{"formula": "C3Co2La3", "sg": "Cm", "xc": "r2SCAN", "E_form [eV/atom]": -0.14}